Crystal, Symmetry, Method, Atomic volume [A^3/atom]
BaSrZr2O6, Fm-3m, PBEsol, 14.4
ordered SnTeSe0.5S0.5, "Pm, #6", r2SCAN, 30.0